Calculated properties

Sr4EuCl10 (space group I4/mmm) by r2SCAN + spin-orbit coupling => spin magnetisation 0.20 T
MnIr2Al3 (space group P4/mmm) by r2SCAN => shear modulus 109 GPa, Young's modulus 269 GPa, Poisson ratio 0.23, density 10.6 g/cm³, hydrostatic bulk modulus 164 GPa, universal anisotropy index 0.83
LaGa3Ge (space group Cmcm) by r2SCAN => electrons per atom (filled shells, Ga 4p) 2.0, band centre from the Fermi level (filled shells, Ga 4p) -4.07 eV, electrons per atom (filled shells, Ge 4s) 1.3, band centre from the Fermi level (filled shells, Ge 4s) -8.44 eV, electrons per atom (filled shells, Ge 4p) 2.7, band centre from the Fermi level (filled shells, Ge 4p) -3.32 eV
KTl3(CO3)4 (space group R32) by r2SCAN => resistivity times mean free path along worst axis 56.8 ×10⁻¹⁶ Ω m²